Computed values

PBE0-D3(BJ)/SMD//B3LYP-D4 gives the reaction of H$_{3}$O⁺(aq) with the SiO$_{2}$ model cluster Si(OH)$_{3}$-OSiH$_{3}$ that hydrolyzes the Si–O bond (no further explicit waters, etchant at 1 mol/L, associative path) (remark: this method missed its lab check; with so few waters the separated reactants lie too high, so the etchant seems too reactive) a Gibbs energy barrier at 25 °C (largest rise from the reactants or any minimum reached first) of 81.4 kJ/mol and a log10 of the Eyring rate per bond in s⁻¹ (25 °C, 1 mol/L of etchant) of -1.5. r2SCAN-D4/SMD//B3LYP-D4 predicts that the HF-promoted aqueous hydrolysis of Si(OH)$_{2}$F-F at the Si-F bond (3 extra explicit H2O, [etchant] = 1 M, associative alternative to the lowest pathway found) (remark: this method missed its lab check) has a Gibbs energy barrier at 25 °C (largest rise from the reactants or any minimum reached first) of 52.8 kJ/mol.